SiH3CH3 adsorbed on Si-terminated C49-TiSi2(021) (axes a < c < b) by rev-vdW-DF2 -> change in zero-point energy upon adsorption 0.02 eV, adsorbate net charge from Bader charge analysis -0.04 e, ΔΦ upon adsorption (1 adsorbate per 1.36 nm²) -0.40 eV, wavenumber of the stiffest harmonic adsorbate mode 3029 cm⁻¹
H⁻ + Se(NH2) dissociation channel of the weakly bound gas-phase adduct SeH(NH2)⁻ by ωB97M-V//ωB97X-D3(BJ) (remark: not checked against measurements) -> dissociation energy D_0 2.14 eV
the reaction NH3* → NH2* + H* on Ir(111) precovered with 1.9 (MeCp) per nm², 1.61 nm² cell by optB88-vdW//rev-vdW-DF2 (remark: the same calculation in rev-vdW-DF2 missed its lab check on clean surfaces' barriers; any barrier to entering the layer is left out) -> transition-state energy relative to the gas-phase reactant 0.21 eV
β-Si3N4(0001) with 6.0 NH2 and 6.0 NH per nm², band of the C-H stretch of CH3 bonded to N (the lower in wavenumber of 2 such; 2 modes per cell) at the reacting site after the step N-H* + SiMe2(NMe2)2 → N-SiMe2(NMe2)* + HNMe2, 1.5 nm² cell by rev-vdW-DF2 (remark: such values missed their lab check in r2SCAN+rVV10; the product may have lower forms) -> intensity-weighted centroid of the harmonic frequencies 2842 cm⁻¹
the reaction CH3N(CH2)CH2O* → CH3N(CH2)CHO* + H* on Cu(111) by optB88-vdW//rev-vdW-DF2 (remark: not checked against measurements) -> Δ_rE for separately adsorbed species -0.15 eV
CF3SO2 + OH dissociation channel of the isolated CF3SO3H molecule, parent molecule: trifluoromethanesulfonic acid by CCSD(T)//ωB97X-D3(BJ) (remark: not checked against measurements) -> D_0 3.79 eV
bare TiN(100), ordered monolayer of the phosphonic acid C10H6F17O3P (R-PO(OH)2 → RPO3H* + ½ H2, R = 1H,1H,2H,2H-perfluorodecyl), 3.74 molecules per nm², 2 per cell by rev-vdW-DF2 (remark: this kind of calculation missed its lab check; such changes were mostly too negative) -> ΔΦ 1.65 eV
Al(CH3)3* → Al(CH3)2* + CH3* on Al-terminated θ-CuAl2(001) with 5.5 preadsorbed Cl atoms per nm², 1.46 nm² surface supercell by harmonic transition-state theory on optB88-vdW//rev-vdW-DF2 (remark: the same calculation in rev-vdW-DF2 missed its lab check on clean surfaces' barriers; the surface itself rearranges; the layer rearranges into a higher form than its reference, and a lower one may exist; may be too fast, as any rise to the separated fragments isn't counted) -> log10(k_f/s⁻¹) at 200 °C 6.6, log10(k_f/s⁻¹) at 300 °C 7.5, log10(k_f/s⁻¹) at 400 °C 8.1, log10 γ (reaction probability per gas-phase collision with the surface, no blocking by the layer, 300 °C) -3.0
surface reaction SiH3SiH2_ads → SiH3_ads + SiH2_ads at the Ni/Si-terminated (111) surface of NiSi by RPBE//rev-vdW-DF2 (remark: not checked against measurements) -> Δ_rE for separately adsorbed species -0.55 eV
gaseous LaH(OMe)2, name: hydridodimethoxolanthanum by r²SCAN-D4//ωB97X-D3(BJ) (remark: not checked against measurements) -> vertical IE 7.73 eV, IP_ad (cation rearranges during geometry optimization) 6.84 eV, vertical electron affinity 0.51 eV, electron affinity E(optimized neutral) − E(optimized anion) 0.57 eV, vertical detachment energy of the anion 0.65 eV
surface reaction SiICH3(a) → SiCH3(a) + I(a) on the Si termination of hexagonal MoSi2(10-11) by rev-vdW-DF2 (remark: not checked against measurements; the surface itself rearranges) -> Δ_rE for separately adsorbed species -0.59 eV
a-HfO2 (6.7 OH/nm²), reaction O-[C4H12NSi]* + HfCp2Cl2 → O-Hf(C5H5)2Cl* + [C4H12NSi]Cl (HfCp2Cl2 = dichlorobis(cyclopentadienyl)hafnium) at a full inhibitor layer of bis(dimethylamino)dimethylsilane (bound by SiMe2(NMe2)2 + H* → SiC4H12N* + C2H7N; 1.7 per nm²), less one molecule per cell,, 1.19 nm² surface unit cell by r²SCAN+rVV10 (remark: not checked against measurements; an unconfirmed saddle; one patch of a glass that a learned potential made) -> E_TS relative to the separated reactants 1.24 eV, activation energy from the adsorbed state 2.56 eV
α-cristobalite SiO2(101) with 4.9 single silanols per nm², reaction O-SiH2(NHtBu)* + H → O-SiH2* + tBuNH2 (ligand's removal by a hydrogen atom; following O-H* + SiH2(NHtBu)2 → O-SiH2(NHtBu)* + tBuNH2; the grafted Si is bonded to one O of the surface), 1.63 nm² cell by RPBE//r²SCAN+rVV10 (remark: not checked against measurements) -> E_ads before reaction (negative = bound) 0.10 eV, reaction energy ΔE, separated reactants → separated products -0.36 eV, reaction energy ΔE, separated reactants → separated products, at the most favorable site found -0.34 eV
the reaction Ru(chd)(CO)3* + O* → Ru(cyclo[CH2CHCHCHCHCH])(CO)3* + OH* on Ru(10-11), chd: 1,3-cyclohexadiene by RPBE//rev-vdW-DF2 (remark: this method puts whole depositions too far uphill) -> Δ_rE for separately adsorbed species 0.24 eV
transition state of the gas-phase silylation Pt(CH3)2(cod) + SiH4 → Pt(SiH3)(CH3)(cod) + CH4, singlet path, step 1 of 2; cod: 1,5-cyclooctadiene by ωB97X-D3(BJ) -> r_Pt–C (bond cleaved in the reaction) 2.15 Å, Pt-C Mayer bond order (bond broken by the reaction) 0.88, r_H–Si (bond cleaved in the reaction) 1.57 Å, H-Si Mayer bond order (bond broken by the reaction) 0.72, distance between the Pt and Si atoms that become bonded in the reaction 2.68 Å, MBO of the Pt–Si bond that forms in the reaction 0.34
surface reaction NH3(ads) + O(ads) → NH2(ads) + OH(ads) on Mo/N-terminated β-Mo2N(001) by RPBE//rev-vdW-DF2 (remark: not checked against measurements; the program warned about an electronic state) -> Δ_rE for separately adsorbed species 0.17 eV
CdTe (F-43m), inclusion of four hexagonally stacked layers on (111), both faces together by HSE06 on r²SCAN geometries (remark: not checked against measurements) -> planar fault energy 18.6 mJ/m²
the gas-phase ion-pair formation e⁻ + SnMe3(NCO) → SnMe3⁺ + NCO⁻ + e⁻ by B2GP-PLYP-D3(BJ)//ωB97X-D3(BJ) (remark: not checked against measurements) -> thermodynamic threshold (T = 0 K) 7.02 eV
loss of neutral PF3 from IrCl(PF3)⁻ to form IrCl⁻ in the gas phase by ωB97M-V//ωB97X-D3(BJ) (remark: not checked against measurements; a ground state's spin is unsure) -> dissociation energy D_0 3.82 eV
wurtzite (B4) ZnO with a bare (10-10) surface, C atom (in C3H8N; bonded to 2 H, N and C) of the adsorbed product of the step Hf(NEtMe)4 → Hf(NEtMe)3* + NEtMe*, surface concentration Γ = 0.75 nm⁻² by r²SCAN ΔSCF on r²SCAN+rVV10 geometries (remark: not checked against measurements; the product may have lower forms) -> XPS chemical shift of C 1s vs. C bonded to 2 H, N and C in Hf(NEtMe)4(g) -0.68 eV, initial-state part of the C 1s shift (relative to C bonded to 2 H, N and C in gaseous Hf(NEtMe)4) 0.45 eV, final-state (screening) part of the C 1s shift (relative to C bonded to 2 H, N and C in gaseous Hf(NEtMe)4) -1.13 eV
layered hexagonal phase of AlN with an indium cation fraction of 33.3%, constrained to stay flat, lattice-matched in plane to wurtzite (0001), biaxially strained by 0%, one SQS supercell (Al32In16N48) by DFT-PBEsol (remark: not checked against measurements) -> energy difference from the wurtzite film, E − E_film(wurtzite) 494.1 meV per formula unit
4H-SiC, Pt atom occupying a C lattice site, polytype 4H, quasicubic carbon lattice site, 1×10^20 charge-neutral defects per cm³ by HSE06 (partly with r²SCAN force constants) + T-matrix and Boltzmann transport (remark: the same calculation in r2SCAN missed its lab check; from a small supercell, whose images affect the defect strongly) -> average inverse relaxation time for phonon-defect scattering at 2 THz 8.6 ns⁻¹, average inverse relaxation time for phonon-defect scattering at 3 THz 630 ns⁻¹, average inverse relaxation time for phonon-defect scattering at 4 THz 220 ns⁻¹, average inverse relaxation time for phonon-defect scattering at 6 THz 77 ns⁻¹, average inverse relaxation time for phonon-defect scattering at 8 THz 120 ns⁻¹, average inverse relaxation time for phonon-defect scattering at 12 THz 140 ns⁻¹
MgO (Fm-3m), recoiling Mg atom, bonded to 6 O, 184-atom cell at 0 K, kicked along [-0.1 0.11 -1], 8° from pointing at a bonded neighbour, on a line that passes 0.3 Å from the O atom 2.1 Å ahead, one trajectory after a recoil of 97.2 eV by RPBE on r²SCAN geometries (remark: not checked against measurements) -> excess energy of the relaxed damaged cell over the undamaged cell 9.80 eV
otherwise H-covered Si(001)-2×1 with unrebonded SB steps, reaction C2H2(g) → C2H2* (addition to dangling bonds; one C atom bonds to each site) at two neighbouring atoms of a step's edge (bare Si and bare Si), 4.73 nm² cell by r²SCAN+rVV10 (remark: this method missed its lab check on barriers; a spin crossing wasn't calculated) -> activation barrier relative to the adsorbed state 0.04 eV, E_TS relative to separated reactants -0.95 eV, reverse barrier height E_b,rev 2.39 eV, overall energy barrier (largest rise from any state to a later one) 0.04 eV